compound & theory & Hf-N bond length in the transition state (breaking bond) [angstrom] & imaginary frequency of the transition state (magnitude, rigid slab) [cm-1] & net adsorbate charge at the transition state from Bader analysis [e] & ZPE correction to the forward barrier [eV] \\
\hline
reaction HfHCp(NH)Cl* → HfHCpCl* + NH* on Hf/N-terminated HfN(100) & rev-vdW-DF2 & 3.19 & 240 & -1.35 & -0.05 \\